Calculations on SnPt<sub>4</sub>La<sub>2</sub>Sb<sub>3</sub> (space group P-4m2) with r²SCAN yield a mass density of 11.2 g/cc.
With r²SCAN, we obtain for In<sub>2</sub>RhMg<sub>2</sub> (space group Ibam) (remark: elastically unstable) a mass density of 5.88 g/cc.
With r²SCAN, we obtain for KTe2O6 (space group C2/m) a mass density of 4.94 g/cc.
Calculations on tetragonal cerium niobate with r2SCAN+U (remark: elastically unstable) yield a mass density of 5.94 g/cc.
Calculations on InZn<sub>2</sub>Sb<sub>2</sub> (space group P-3m1) with r2SCAN+rVV10 (remark: elastically unstable) yield a mass density of 6.63 g/cc.
With r²SCAN, we obtain for Ho2PdGe6 (space group Amm2) a mass density of 8.17 g/cc.
With r2SCAN+rVV10, we obtain for Bi<sub>3</sub>Se<sub>4</sub> (space group Cmmm) a mass density of 7.49 g/cc.
Calculations on Sc<sub>3</sub>B<sub>4</sub> (space group Immm) with r²SCAN yield a mass density of 3.53 g/cc.
With r2SCAN+U, we obtain for Ge2W9O27 (space group Cm) a mass density of 6.75 g/cc.
Calculations on PtBi<sub>2</sub>CaO<sub>6</sub> (space group R3) with r²SCAN (remark: elastically unstable) yield a mass density of 8.77 g/cc.
Calculations on DyAg(C2O4)(SO4)·H2O (space group #12) with r2SCAN+rVV10 yield a mass density of 4.21 g/cc.
Calculations on Ca5La (space group P-6m2) with r²SCAN yield a mass density of 2.21 g/cc.
Calculations on BiSb<sub>2</sub>Te<sub>4</sub> (space group R-3m) with r2SCAN+rVV10 (remark: elastically unstable) yield a mass density of 6.96 g/cc.
Calculations on InAsSe3 (space group Cmc21) with r2SCAN+rVV10 (remark: elastically unstable) yield a mass density of 5.74 g/cc.
With r²SCAN, we obtain for BiSrO<sub>3</sub> (space group R-3) a mass density of 7.30 g/cc.
Calculations on SrRuO3 (space group C2221) with r²SCAN yield a mass density of 6.21 g/cc. When SrRuO3 (orthorhombic, Pnma) is measured, the density is 6.484 g/cm³.
Calculations on In<sub>5</sub>Ba<sub>6</sub> (space group Immm) with r²SCAN yield a mass density of 5.01 g/cc.
Calculations on Mo<sub>2</sub>K<sub>3</sub>Br<sub>9</sub> (space group P6<sub>3</sub>/m) with r2SCAN+U+rVV10 (remark: elastically unstable) yield a mass density of 3.90 g/cc.
Calculations on La2IrCu3Sn4 (space group P-4m2) with r²SCAN yield a mass density of 8.70 g/cc.
Calculations on CuN3 (space group I41/amd) with r2SCAN+rVV10 yield a mass density of 3.85 g/cc. As measured, CuN3 (I41/a) has a density of 3.26 g/cm³ (293 K).
Calculations on V<sub>5</sub>CsSe<sub>8</sub> (space group C2/m) with r²SCAN yield a mass density of 5.45 g/cc.
Calculations on Pt<sub>3</sub>ZrMg<sub>2</sub> (space group P-3m1) with r²SCAN yield a mass density of 11.9 g/cc.
With r²SCAN, we obtain for Pd<sub>6</sub>Si (space group Cmcm) (remark: elastically unstable) a mass density of 10.7 g/cc.
Calculations on RhAgF<sub>6</sub> (space group Fm-3m) with r²SCAN yield a mass density of 3.68 g/cc.